Relaxed structures from a DFT study of these cases:
- N on O's site with added H near the interface of amorphous Al2O3 on amorphous In3GaZn2O8
- N on O's site near the interface of amorphous Al2O3 on amorphous In3GaZn2O8

They can include metastable forms and reference structures, such as a clean host or a free molecule. Learned potentials proposed many of the starting structures, and made any amorphous part.

A periodic cell (Al52Ga10HIn30NO157Zn20, charge +4), relaxed in r2SCAN:
271
Lattice="11 0 0 0 11 0 0 0 26.1985" pbc="T T T"
O 0.279 10.044 0.229
In 8.25 3.387 0.311
O 7.515 9.384 0.304
In 2.526 3.777 0.556
Zn 6.785 0.158 0.667
Zn 3.511 0.376 0.705
O 5.569 7.118 0.667
O 9.097 5.126 0.914
Ga 5.747 5.228 1.004
In 10.969 6.013 1.053
In 3.47 7.432 1.068
In 9.378 9.044 1.089
O 5.971 3.179 1.183
O 1.296 7.674 1.198
O 3.855 5.217 1.358
Zn 10.961 2.519 1.561
O 3.227 9.731 1.719
O 9.105 2.209 1.843
O 3.263 2.108 1.877
Zn 1.311 9.64 1.921
O 0.823 4.191 2.175
O 5.892 0.185 2.376
O 9.658 7.313 2.449
O 0.826 0.835 2.519
Zn 8.457 5.61 2.647
In 5.29 2.138 2.83
O 6.533 5.662 2.803
O 8.938 10.306 2.756
O 3.784 7.323 3.163
Zn 4.135 5.279 3.31
Ga 2.344 1.514 3.385
Ga 10.409 0.117 3.475
In 4.2 9.464 3.545
Zn 8.746 2.647 3.648
O 0.311 9.427 3.731
O 6.101 8.932 3.995
In 7.229 10.65 3.99
O 9.345 4.494 4.062
Ga 10.156 7.888 4.135
O 3.645 0.457 4.219
O 7.027 1.856 4.214
O 4.731 3.658 4.219
In 0.519 4.462 4.237
O 2.499 5.214 4.46
In 6.625 7.006 4.533
Zn 2.313 7.113 4.461
O 9.967 1.363 4.721
O 1.725 2.633 4.708
O 0.413 6.795 4.951
O 8.606 7.718 5.11
O 3.001 8.693 5.364
Zn 1.288 9.6 5.457
In 6.239 3.129 5.673
O 6.951 5.122 5.742
In 3.1 3.921 5.96
O 7.677 10.497 6.09
Zn 3.722 0.519 6.206
In 8.982 4.815 6.175
Zn 1.058 1.792 6.302
O 0.011 4.282 6.361
O 5.806 7.344 6.419
O 10.649 9.513 6.541
O 1.863 0.023 6.613
In 9.075 0.974 6.566
O 4.476 2.392 6.567
O 8.105 2.904 6.769
Zn 0.434 6.148 6.936
In 4.123 8.225 7.093
In 8.848 8.531 7.118
N 3.304 5.835 7.276
Zn 6.145 5.821 7.459
O 9.53 6.452 7.541
O 4.545 10.331 7.493
O 10.826 1.243 7.712
O 2.105 2.927 7.661
O 2.073 6.092 8.022
Ga 0.515 10.411 8.003
In 6.51 10.714 8.077
O 4.25 5.11 8.177
O 8.327 0.697 8.514
O 7.269 8.744 8.455
O 5.914 1.764 8.75
In 3.955 2.611 8.693
In 7.707 2.83 8.927
In 0.294 3.026 8.916
O 6.908 4.925 8.969
O 10.055 9.48 9.047
O 3.944 8.167 9.155
H 1.98 4.77 9.34
Zn 8.787 5.729 9.276
O 9.459 3.901 9.442
O 1.63 10.11 9.456
Zn 2.358 7.287 9.719
In 3.775 10.16 9.777
O 1.654 4.175 10.041
O 3.321 1.213 10.133
O 5.902 10.408 10.233
In 9.315 0.175 10.284
In 5.095 5.229 10.28
Ga 10.37 8.258 10.435
O 10.802 1.622 10.477
O 8.779 7.223 10.522
In 6.953 8.502 10.502
O 4.719 3.269 10.612
Zn 1.446 0.632 10.678
O 0.729 7.091 10.664
Zn 5.985 1.411 10.795
O 7.922 1.73 10.919
O 3.37 6.232 11.126
O 6.166 6.66 11.26
O 9.862 9.629 11.658
Ga 3.503 2.378 11.881
In 9.308 2.931 11.892
In 1.573 5.294 11.918
O 3.621 9.574 11.948
Zn 8.109 6.313 12.203
In 4.516 7.579 12.294
O 2.1 1.198 12.389
O 10.871 4.122 12.371
O 7.925 4.471 12.483
O 6.276 8.853 12.547
O 5.057 1.417 12.633
O 2.959 3.89 12.773
Zn 5.24 10.473 12.846
O 9.982 1.413 13.293
Ga 9.895 9.004 13.39
O 8.613 7.643 13.497
Ga 0.801 1.403 13.645
In 2.349 9.445 13.623
O 0.563 8.304 13.709
O 3.397 7.564 13.958
O 5.628 3.947 14.122
Al 10.96 4.236 14.128
O 1.037 5.611 14.079
Ga 5.821 2.115 14.215
Al 7.485 4.229 14.197
O 7.635 2.417 14.396
Zn 3.766 4.482 14.365
In 7.085 8.633 14.571
O 6.166 10.546 14.608
O 1.163 10.877 14.578
O 0.879 2.869 14.724
O 9.39 4.556 14.862
O 9.302 9.943 14.865
Al 0.695 7.064 14.967
In 9.066 1.102 15.221
O 7.217 5.699 15.278
O 3.017 9.407 15.666
O 3.986 5.79 15.847
O 10.13 7.245 15.829
Al 3.598 7.663 15.83
O 5.131 1.621 15.887
Al 8.901 5.949 15.892
O 5.573 7.713 15.867
O 2.928 3.554 16.243
O 1.875 6.937 16.227
Al 6.007 0.104 16.271
Al 5.717 5.866 16.326
Al 9.691 8.946 16.348
Al 1.754 10.504 16.266
Al 1.152 2.651 16.508
O 7.993 8.496 16.608
O 7.694 0.424 16.745
O 10.305 2.074 16.672
Al 2.296 5.219 16.656
O 1.99 1.139 16.829
Al 4.441 2.905 16.945
O 0.222 9.695 16.926
O 0.556 4.333 17.013
O 5.666 4.192 17.159
Al 9.694 3.564 17.431
O 5.407 9.861 17.36
O 8.804 5.132 17.452
Al 6.45 8.286 17.464
O 7.953 2.871 17.829
O 3.814 7.76 17.831
O 6.549 6.421 17.912
Al 7.184 4.454 18.073
O 2.513 10.247 18.176
Al 7.814 1.212 18.328
Al 4.018 9.412 18.337
O 4.113 2.035 18.418
O 2.478 5.309 18.408
Al 2.452 1.123 18.669
O 1.326 2.567 18.738
Al 0.759 9.598 18.657
Al 2.651 6.967 18.909
Al 1.045 4.378 19.057
O 6.372 0.598 19.167
O 10.1 3.486 19.207
O 1.259 7.988 19.158
O 6.73 8.56 19.223
O 10.07 9.076 19.247
O 9.238 0.858 19.331
O 0.711 0.195 19.524
Al 10.794 1.835 19.508
O 10.961 5.734 19.479
Al 7.131 6.826 19.651
O 7.41 4.754 19.832
Al 4.967 1.552 19.921
Al 10.588 7.431 19.908
Al 9.343 5.043 19.983
O 8.839 6.814 20.016
O 4.444 9.378 20.132
Al 9.381 10.331 20.238
Al 6.291 10.003 20.282
O 3.26 0.884 20.366
O 3.363 6.788 20.509
O 1.815 4.277 20.829
O 5.856 6.415 20.846
O 5.797 2.861 20.903
O 7.883 10.195 21.071
O 0.363 1.881 21.241
Al 6.035 4.664 21.261
Al 4.737 7.778 21.264
Al 0.861 0.167 21.412
O 5.465 0.379 21.396
O 1.995 9.817 21.549
Al 3.698 10.496 21.464
Al 2.878 5.488 21.587
O 0.059 7.422 21.631
O 9.683 4.666 21.687
O 10.325 10.382 21.713
Al 1.351 3.057 22.007
O 6.065 8.785 21.976
Al 6.356 1.725 22.208
O 4.294 4.588 22.194
Al 1.628 8.123 22.368
Al 0.064 5.728 22.519
O 8.052 2.134 22.622
O 3.545 8.233 22.581
Al 7.496 9.493 22.637
O 7.083 4.773 22.784
O 1.833 6.279 22.759
Al 8.641 3.865 22.86
O 2.714 2.364 22.957
O 0.603 3.997 23.229
O 3.867 10.867 23.304
O 0.895 0.394 23.446
Al 10.394 9.961 23.403
Al 4.065 3.383 23.473
O 8.928 8.83 23.463
O 6.981 10.96 23.632
O 5.516 2.361 23.656
Al 2.538 0.838 23.864
O 0.677 8.774 23.872
O 10.03 5.882 23.956
Al 8.31 1.232 24.175
Al 6.492 5.683 24.204
O 4.954 6.401 24.164
Al 4.07 7.86 24.196
Al 5.311 10.733 24.314
Al 9.228 7.326 24.411
O 9.202 3.379 24.507
O 9.712 0.23 24.571
Al 10.914 3.923 24.809
O 7.526 7.023 24.828
O 5.31 9.045 24.844
Al 0.384 0.64 25.329
O 3.948 3.367 25.265
O 2.754 8.035 25.363
O 6.512 4.498 25.533
O 2.205 0.71 25.56
O 7.378 1.705 25.63
Al 5.621 2.592 25.558
Al 0.977 8.415 25.611
O 5.093 0.737 25.788
O 0.22 2.369 25.828
O 1.018 4.913 25.813
Al 6.5 8.129 25.796
O 10.211 7.717 25.858

A periodic cell (Al52Ga10HIn30NO157Zn20, charge +5, net moment 1 μB), relaxed in r2SCAN:
271
Lattice="11 0 0 0 11 0 0 0 26.1985" pbc="T T T"
O 0.289 10.057 0.239
O 7.514 9.36 0.279
In 8.297 3.29 0.363
In 2.57 3.799 0.551
Zn 6.747 0.087 0.701
Zn 3.467 0.401 0.69
O 5.617 7.101 0.698
O 9.208 4.984 0.997
Ga 5.791 5.21 1.049
In 9.395 9.077 1.006
In 0.007 6.039 1.08
In 3.506 7.417 1.07
O 6.009 3.083 1.235
O 1.327 7.702 1.228
O 3.903 5.203 1.402
Zn 0.004 2.654 1.58
O 3.234 9.742 1.683
O 3.273 2.131 1.856
O 9.197 2.112 1.925
Zn 1.324 9.667 1.941
O 0.925 4.269 2.248
O 9.609 7.333 2.337
O 0.845 0.908 2.477
O 5.9 10.968 2.47
Zn 8.537 5.541 2.703
O 6.605 5.649 2.824
O 8.919 10.267 2.751
In 5.276 2.01 2.855
O 3.932 7.346 3.137
Ga 10.354 0.25 3.346
Ga 2.319 1.609 3.372
Zn 4.159 5.268 3.359
In 4.304 9.542 3.447
Zn 8.771 2.665 3.697
O 0.276 9.558 3.73
Ga 10.131 8.004 3.96
O 3.677 0.554 4.125
O 9.405 4.459 4.143
In 7.3 10.565 4.096
O 7.049 1.764 4.195
O 4.76 3.619 4.197
In 0.608 4.595 4.298
Zn 2.463 7.197 4.44
O 0.482 6.909 4.619
In 6.633 6.928 4.556
O 5.954 9.021 4.628
O 10.003 1.368 4.742
O 2.651 5.303 4.697
O 1.735 2.671 4.764
O 8.586 7.872 4.979
O 3.122 8.829 5.258
Zn 1.338 9.575 5.386
In 6.273 3.119 5.601
O 7.094 5.09 5.751
In 3.199 3.871 6.04
Zn 3.719 0.521 6.093
O 5.265 6.803 6.172
O 7.917 10.464 6.161
Zn 1.141 1.687 6.334
In 9.077 4.689 6.35
O 0.148 4.732 6.36
O 4.544 2.264 6.504
In 9.152 1.059 6.614
Zn 0.046 6.742 6.602
O 1.92 10.907 6.641
In 4.703 8.627 6.708
O 0.014 8.875 6.727
O 8.048 2.838 6.755
In 8.77 8.624 7.058
Zn 6.023 5.547 7.388
O 2.679 6.382 7.365
O 4.717 10.527 7.445
O 9.264 6.587 7.476
O 2.057 2.925 7.618
O 10.909 1.036 7.71
O 4.315 4.606 7.948
N 1.725 6.748 7.896
Ga 0.571 10.223 8.02
In 6.611 10.834 8.238
O 7.044 8.719 8.27
O 8.387 0.809 8.573
In 3.985 2.535 8.596
O 9.564 4.003 8.842
O 3.877 8.283 8.804
O 5.938 1.793 8.932
In 7.744 2.899 8.968
In 0.42 3.047 9.025
O 6.884 4.892 9.008
O 9.909 9.518 9.009
Zn 8.694 5.761 9.188
H 4.556 7.74 9.319
O 1.626 9.796 9.534
O 3.164 1.087 9.798
In 3.91 10.2 9.765
Zn 2.12 7.821 9.884
In 4.753 5.175 9.995
O 6.01 10.331 10.315
In 9.312 0.284 10.361
O 10.887 1.556 10.444
O 1.742 3.863 10.392
O 5.496 7.027 10.367
Ga 10.171 8.306 10.407
In 6.991 8.416 10.457
Zn 1.481 0.519 10.624
O 8.688 7.137 10.566
O 4.532 3.261 10.676
O 0.5 7.129 10.672
Zn 5.892 1.665 10.934
O 7.923 1.881 10.934
O 3.076 6.392 10.899
Ga 2.904 2.915 11.572
O 9.704 9.646 11.659
In 1.355 5.452 11.826
O 3.631 9.517 11.847
In 4.403 7.479 12.171
O 2.103 1.392 12.259
In 8.954 2.893 12.373
O 10.412 4.43 12.361
Zn 8.863 6.081 12.361
O 6.263 8.492 12.532
O 7.686 4.612 12.565
O 5.281 1.209 12.671
O 2.86 4.261 12.802
Zn 5.487 10.314 12.765
O 10.003 1.32 13.3
Ga 9.931 9.078 13.417
O 8.784 7.607 13.523
Ga 0.839 1.447 13.577
In 2.473 9.474 13.627
O 0.624 8.432 13.728
O 3.46 7.565 13.945
O 0.865 5.76 13.962
Al 10.862 4.369 14.125
Ga 5.83 2.073 14.167
O 7.699 2.466 14.293
O 5.577 3.894 14.265
Al 7.355 4.335 14.291
Zn 3.744 4.519 14.402
In 7.063 8.349 14.55
O 1.333 10.978 14.522
O 0.823 2.972 14.598
O 6.279 10.315 14.606
O 9.306 4.632 14.907
O 9.373 9.967 14.917
Al 0.696 7.153 14.965
In 9.083 1.073 15.263
O 7.171 5.801 15.34
O 3.035 9.397 15.677
O 5.207 1.543 15.853
O 3.981 5.785 15.908
O 10.175 7.272 15.888
Al 3.606 7.653 15.853
O 5.546 7.694 15.944
Al 8.878 6.043 15.981
Al 6.061 -0.001 16.213
O 2.942 3.538 16.2
O 1.887 6.916 16.19
Al 1.792 10.536 16.258
Al 1.154 2.683 16.4
Al 5.679 5.868 16.436
Al 9.707 8.958 16.389
O 10.327 2.116 16.609
O 8.021 8.38 16.601
Al 2.298 5.212 16.683
O 7.721 0.391 16.751
O 1.971 1.181 16.817
Al 4.479 2.856 16.893
O 0.259 9.726 16.913
O 0.575 4.337 16.962
O 5.684 4.164 17.18
Al 9.717 3.581 17.43
O 5.44 9.846 17.383
O 8.804 5.141 17.492
Al 6.472 8.277 17.495
O 7.978 2.858 17.809
O 3.794 7.766 17.852
O 6.539 6.403 17.978
Al 7.197 4.429 18.114
O 2.538 10.281 18.155
Al 7.824 1.204 18.334
Al 4.029 9.418 18.346
O 4.137 2.021 18.385
O 2.476 5.306 18.427
Al 0.781 9.607 18.647
Al 2.468 1.15 18.66
O 1.347 2.578 18.792
Al 2.656 6.964 18.94
Al 1.072 4.366 19.113
O 6.395 0.596 19.184
O 10.116 3.483 19.205
O 1.272 8.001 19.171
O 6.766 8.557 19.244
O 10.075 9.069 19.213
O 9.26 0.853 19.321
O 0.725 0.188 19.532
Al 10.815 1.835 19.528
O 10.977 5.728 19.488
Al 7.15 6.824 19.692
Al 4.982 1.551 19.91
O 7.433 4.729 19.868
Al 10.605 7.43 19.918
Al 9.36 5.036 20.004
O 8.859 6.808 20.046
O 4.46 9.372 20.139
Al 9.399 10.322 20.231
Al 6.311 9.999 20.301
O 3.284 0.889 20.354
O 3.379 6.773 20.529
O 5.801 2.852 20.915
O 1.824 4.281 20.87
O 5.875 6.404 20.877
O 7.907 10.198 21.082
O 0.371 1.87 21.261
Al 6.048 4.652 21.29
Al 4.755 7.774 21.273
Al 0.876 0.154 21.414
O 5.475 0.368 21.406
Al 3.721 10.508 21.464
Al 2.904 5.482 21.624
O 0.089 7.402 21.642
O 2.027 9.817 21.562
O 9.7 4.65 21.709
O 10.35 10.345 21.705
Al 1.365 3.04 22.035
O 6.09 8.779 21.974
Al 6.364 1.712 22.214
O 4.317 4.578 22.228
Al 1.656 8.115 22.384
Al 0.101 5.703 22.531
O 8.064 2.099 22.631
O 3.571 8.205 22.597
Al 7.524 9.476 22.643
O 7.095 4.738 22.813
O 1.859 6.272 22.792
Al 8.651 3.826 22.866
O 2.739 2.346 22.963
O 0.625 3.98 23.257
O 3.877 10.853 23.321
O 0.889 0.39 23.446
Al 10.424 9.956 23.407
Al 4.093 3.355 23.492
O 8.959 8.807 23.468
O 5.543 2.329 23.683
O 6.992 10.926 23.651
Al 2.536 0.82 23.859
O 0.715 8.777 23.879
O 10.09 5.845 23.995
Al 8.303 1.192 24.186
O 5 6.376 24.223
Al 4.092 7.823 24.208
Al 6.528 5.632 24.251
Al 5.32 10.706 24.328
Al 9.27 7.3 24.405
O 9.187 3.383 24.524
O 9.718 0.211 24.582
Al 10.889 3.985 24.823
O 7.575 6.978 24.843
O 5.323 9.015 24.85
Al 0.368 0.68 25.34
O 3.99 3.356 25.282
O 2.776 8.001 25.373
O 2.185 0.752 25.553
Al 5.648 2.561 25.598
O 6.549 4.461 25.605
Al 1.01 8.416 25.618
O 7.397 1.647 25.667
O 5.102 0.701 25.824
O 1.043 4.919 25.845
O 10.26 7.705 25.841
Al 6.519 8.084 25.778
O 0.176 2.402 25.851

A periodic cell (Al52Ga10HIn30NO157Zn20, charge +6), relaxed in r2SCAN:
271
Lattice="11 0 0 0 11 0 0 0 26.1985" pbc="T T T"
O 7.632 9.363 0.246
O 0.362 10.053 0.239
In 8.237 3.291 0.334
In 2.661 3.799 0.49
Zn 6.809 0.034 0.72
Zn 3.478 0.359 0.705
O 5.683 7.235 0.717
Ga 5.862 5.372 0.996
In 0.129 6.082 1.04
In 9.49 9.064 1.044
O 6.115 2.907 1.165
O 9.514 4.635 1.181
In 3.601 7.513 1.153
O 1.437 7.723 1.248
O 3.983 5.246 1.337
Zn 10.933 3.024 1.499
O 3.324 9.698 1.748
O 3.342 2.156 1.81
Zn 1.364 9.672 2.022
O 9.5 1.961 2.182
O 1.109 4.42 2.235
O 9.688 7.235 2.337
O 5.968 10.952 2.49
O 1.061 0.675 2.554
Zn 8.673 5.51 2.717
O 6.775 5.581 2.653
O 8.953 10.284 2.708
In 5.346 1.994 2.844
Ga 10.336 0.454 3.163
O 4.327 7.25 3.239
Ga 2.381 1.659 3.333
Zn 4.072 5.143 3.261
In 4.379 9.661 3.521
O 0.201 9.434 3.663
Zn 8.956 2.722 3.873
Ga 10.116 7.92 4.015
O 3.808 0.706 4.134
In 7.391 10.574 4.077
O 7.195 1.802 4.161
O 4.784 3.592 4.17
In 0.723 4.795 4.241
O 9.564 4.532 4.293
In 6.413 6.949 4.284
O 1.76 2.835 4.64
O 6.022 9.075 4.684
O 10.235 1.363 4.818
O 2.704 5.345 4.776
O 0.366 6.811 4.836
Zn 3.243 7.117 4.955
O 8.512 7.68 4.975
Zn 1.384 9.59 5.152
O 3.225 8.961 5.266
O 6.909 5.134 5.491
In 6.398 3.091 5.58
In 3.357 3.767 5.938
O 5.036 6.788 5.992
Zn 3.751 0.577 6.13
Zn 1.003 1.763 6.091
O 8.017 10.499 6.084
O 1.88 0.039 6.342
In 8.818 5.116 6.253
In 9.185 1.097 6.604
O 4.747 2.274 6.564
O 10.917 9.114 6.577
O 8.28 2.996 6.687
O 0.095 4.495 6.69
Zn 0.298 7.204 6.74
In 5.009 8.648 6.802
In 8.744 8.69 7.006
Zn 5.876 5.553 7.259
O 2.204 2.805 7.45
O 9.511 6.679 7.487
O 4.699 10.568 7.497
O 10.965 1.116 7.746
N 0.741 4.711 7.761
O 4.197 4.692 7.837
O 1.314 5.828 7.84
Ga 0.726 10.366 7.763
O 6.87 8.706 8.027
O 7.378 4.954 8.299
O 8.381 0.877 8.527
In 6.569 10.857 8.464
In 4.085 2.592 8.677
O 4.249 7.964 8.751
In 7.811 2.966 8.924
O 1.675 9.386 8.927
O 6.015 1.843 9.011
O 9.608 9.486 8.977
In 0.894 2.655 9.141
Zn 8.868 5.853 9.184
In 3.592 5.951 9.382
In 3.637 10.022 9.421
O 2.888 1.022 9.472
O 9.725 4.007 9.51
In 6.136 7.981 10.088
In 9.438 0.303 10.263
O 1.908 4.126 10.326
O 5.664 10.072 10.278
O 8.135 7.167 10.435
Ga 9.594 8.336 10.414
H 9.96 3.99 10.462
O 0.157 1.339 10.562
O 4.542 3.261 10.64
O 5.296 6.152 10.632
Zn 1.466 8.368 10.565
O 10.937 7.146 10.713
O 8.001 1.889 10.892
Zn 5.917 1.946 11.035
O 2.588 6.826 10.991
Zn 1.87 0.558 11.103
O 2.555 9.779 11.509
Ga 3.061 3.347 11.657
O 9.572 9.713 11.674
In 1.027 5.577 11.761
Zn 8.069 6.318 12.236
O 10.597 4.03 12.311
O 2.3 1.884 12.445
In 4.287 6.631 12.384
In 8.928 2.774 12.469
O 5.917 8.228 12.452
Zn 5.71 10.155 12.545
O 5.447 1.027 12.619
O 7.691 4.543 12.602
O 3.129 4.796 12.794
O 10.109 1.332 13.415
Ga 9.868 9.073 13.388
O 8.61 7.664 13.459
In 2.466 9.39 13.588
Ga 0.948 1.55 13.655
O 0.563 8.411 13.702
O 0.692 5.754 13.85
O 3.46 7.577 13.947
Al 10.83 4.279 14.092
Ga 5.846 1.886 14.17
O 5.549 3.719 14.23
O 7.703 2.365 14.307
Al 7.327 4.22 14.32
O 1.44 0.001 14.46
Zn 3.725 4.313 14.538
In 6.91 8.287 14.515
O 6.296 10.277 14.562
O 0.903 3.037 14.723
O 9.282 4.532 14.895
Al 0.643 7.111 14.915
O 9.398 9.943 14.92
In 9.145 1.016 15.315
O 7.127 5.709 15.327
O 3.008 9.335 15.665
O 10.124 7.216 15.827
O 5.223 1.451 15.878
O 3.971 5.739 15.922
Al 8.85 5.969 15.943
Al 3.571 7.602 15.853
O 5.521 7.631 15.964
O 1.848 6.83 16.121
Al 1.796 10.5 16.213
Al 6.101 10.914 16.207
O 2.981 3.486 16.256
Al 9.688 8.904 16.359
Al 1.164 2.648 16.526
Al 5.66 5.816 16.467
O 7.999 8.339 16.568
O 10.351 2.083 16.67
Al 2.295 5.179 16.711
O 7.745 0.339 16.765
O 1.989 1.123 16.82
Al 4.516 2.769 16.928
O 0.264 9.67 16.882
O 0.591 4.319 17.052
O 5.695 4.102 17.187
O 5.458 9.78 17.378
Al 9.719 3.551 17.462
O 8.8 5.102 17.476
Al 6.492 8.221 17.498
O 7.989 2.815 17.828
O 3.772 7.719 17.84
O 6.542 6.347 17.989
Al 7.208 4.387 18.125
O 2.558 10.225 18.158
Al 7.837 1.157 18.346
Al 4.045 9.365 18.343
O 4.149 1.949 18.415
O 2.502 5.278 18.446
Al 0.796 9.557 18.617
Al 2.475 1.074 18.669
O 1.361 2.536 18.747
Al 2.671 6.929 18.967
Al 1.083 4.337 19.108
O 6.41 0.543 19.194
O 10.128 3.451 19.234
O 1.282 7.957 19.172
O 6.79 8.505 19.243
O 10.097 9.032 19.215
O 9.282 0.819 19.326
O 0.754 0.151 19.503
Al 10.832 1.799 19.52
O -0.001 5.691 19.53
Al 7.173 6.779 19.702
Al 4.996 1.49 19.938
O 7.458 4.686 19.88
Al 10.626 7.398 19.935
Al 9.382 5.003 20.038
O 8.879 6.772 20.061
O 4.488 9.319 20.138
Al 9.437 10.29 20.232
Al 6.341 9.945 20.3
O 3.284 0.835 20.386
O 3.411 6.736 20.542
O 5.838 2.791 20.939
O 1.869 4.228 20.861
O 5.904 6.354 20.89
O 7.942 10.163 21.075
O 0.428 1.829 21.24
Al 6.081 4.603 21.299
Al 4.791 7.729 21.279
Al 0.934 0.112 21.375
O 5.498 0.308 21.414
Al 3.744 10.442 21.472
Al 2.943 5.43 21.622
O 2.054 9.753 21.559
O 9.708 4.637 21.744
O 0.118 7.37 21.66
O 10.398 10.329 21.698
Al 1.408 2.996 22.034
O 6.143 8.728 21.963
Al 6.425 1.635 22.213
O 4.365 4.539 22.232
Al 1.697 8.067 22.392
Al 0.14 5.669 22.531
O 3.62 8.162 22.611
Al 7.583 9.421 22.628
O 8.119 2.056 22.65
O 7.113 4.688 22.838
O 1.9 6.224 22.789
Al 8.671 3.784 22.883
O 2.786 2.324 22.976
O 0.64 3.933 23.242
O 3.894 10.809 23.322
Al 10.509 9.958 23.404
O 0.934 0.358 23.45
Al 4.17 3.301 23.479
O 9.033 8.802 23.463
O 7.039 10.884 23.62
O 5.595 2.231 23.695
Al 2.57 0.795 23.86
O 0.769 8.743 23.891
O 10.186 5.84 24.033
Al 8.345 1.104 24.175
Al 4.153 7.796 24.224
Al 6.603 5.64 24.254
O 5.057 6.343 24.277
Al 5.36 10.668 24.289
Al 9.37 7.31 24.401
O 9.78 0.189 24.592
O 9.194 3.438 24.558
Al 10.913 3.995 24.809
O 7.662 6.988 24.827
O 5.412 8.989 24.794
O 4.095 3.32 25.271
Al 0.408 0.686 25.378
O 2.869 8.039 25.408
O 2.231 0.778 25.561
Al 5.652 2.389 25.61
Al 1.107 8.451 25.634
O 7.474 1.575 25.662
O 6.674 4.576 25.693
Al 6.616 8.118 25.742
O 5.139 0.598 25.827
O 1.109 4.896 25.82
O 0.186 2.412 25.866
O 10.342 7.688 25.873
